DFT results

Cd diffusion along the Σ5 (210)[001] symmetric tilt grain boundary in fcc Cu | DFT (r2SCAN) (remark: this method missed its lab check; may depend on the cell's width) | energy of the Cd interstitial or interstitialcy above the most stable state of Cd there: 0.32 eV